Simulation summary

Calculations on Ge₇Si (space group P3m1) with r²SCAN yield a theoretical band gap of 0.35 eV.

With GGA-PBEsol, we obtain for Na2TaNbO6 (space group R3) a theoretical band gap of 2.60 eV.